crystal  space group  case  theory  remark  result
rhombohedral AuSn2  R-3m  +1.5% shear, axes [11-20] and [0001]  PET-OMat-S (machine-learned potential)  -  strain energy Es 0.056 meV per atom; stress in shear 0.042 GPa
C15 NbCr2  -  biaxial ε∥ = +0.5%, (001) plane  r2SCAN+rVV10  -  DOS within ~0.2 eV of EF 0.989 states/eV per atom; strain energy Es 0.490 meV per atom; mean in-plane stress (negative in compression) 1.159 GPa
hexagonal TiSiC2  P63mc  -  DFT (PBEsol)  -  min. optical phonon freq. at Γ (imag. as negative) 103.0 cm-1
orthorhombic BaSi2  Pnma  -3% uniaxial strain along [010], other dimensions held  DFT (PBEsol)  doubtful  static relative permittivity 20.6
orthorhombic Al3BAs4  Amm2  -  DFT-LDA  -  V/N 20.0 Å3/atom
cubic CsRbV2P4  F-43m  -  DFT (PBEsol)  -  DOS within ~0.2 eV of EF 0.492 states/eV per atom
tetragonal Zr4N3  I4/mmm  -  DFT (r2SCAN)  -  DOS within ~0.2 eV of EF 0.479 states/eV per atom
rhombohedral ZrSi5C6  R3  -  DFT (r2SCAN)  -  static relative permittivity 14.4
γ-titanium monoaluminide  -  uniaxially strained by -1% along [001]  r2SCAN+rVV10  -  DOS within ~0.2 eV of EF 0.801 states/eV per atom; average Fermi velocity 4.071 10⁵ m/s; strain energy Es 0.734 meV per atom; uniaxial stress (tension positive) -1.372 GPa
orthorhombic Cd2Zn3S3Se2  Imm2  -  Stillinger-Weber (force field)  -  V/N 22.9 Å3/atom
monoclinic HgBeZn2S2Se2  P2  +4.5% shear, axes [001] and [010]  evGW@r2SCAN  -  calculated bandgap energy 2.40 eV
rhombohedral Y4S  R-3m  -  DFT (r2SCAN)  -  min. optical phonon freq. at Γ (imag. as negative) 46.13 cm-1
monoclinic AcInTe2  P21/m  -  DFT (r2SCAN)  -  calculated bandgap energy 1.55 eV
MgZnTe2  P-4m2  +1% biaxial strain in the (100) plane  hybrid DFT (HSE06)  -  calculated lowest direct bandgap 2.378 eV
hexagonal TiAs (titanium monoarsenide)  P-6m2  (0001)-plane biaxial strain: -3%, cell clamped out of plane  DFT-LDA  -  net magnetization 0.25 μB/atom
tetragonal YPd5Ga  P4/mmm  -  DFT (PBEsol)  -  elastic stiffness coefficient c33 191.6 GPa; elastic stiffness coefficient c44 59.76 GPa; polycrystalline Poisson's ratio ν (Hill average) 0.349; isotropic aggregate VP 4.635 km/s; vt (polycrystal) 2.235 km/s; θD^el 294.0 K